Calculated properties

formula, symmetry, functional, static permittivity
Ca15Zn4BeO20, P1, r2SCANh, 15.1